[RPA@PBEsol//r2SCAN+rVV10] AlCl3 adsorbed on low-cristobalite SiO2(101) with a surface Si–H density of 4.9 nm⁻², adsorbed without dissociation, 0.61/nm² (remark: not checked against measurements; counts from the monomer, though the vapour can be largely dimers): E_ads (negative for stable adsorption) = -0.79 eV